Computed values

transition-state theory on RPBE//r2SCAN+rVV10 predicts that the etch step (*O)SiF3 + Cl2(g) → *OCl + SiClF3(g) (Cl2 breaking the last Si-O back bond; once the site has reacted with 3 HF) on α-quartz SiO<sub>2</sub>(0001) (bare, siloxane-bridged surface, no silanols) (1.44 nm² slab model) (remark: r2SCAN+rVV10 missed its lab check on barriers; a lower path may exist) has a log10 of the forward rate per vacant site (s⁻¹) from the gas at a reactant partial pressure of 1 Torr and 25 °C of -44.6, a log10 of the forward rate per vacant site (s⁻¹) from the gas at a reactant partial pressure of 1 Torr and 250 °C of -24.6 and a log10 of the forward rate per vacant site (s⁻¹) from the gas at a reactant partial pressure of 1 Torr and 600 °C of -13.9.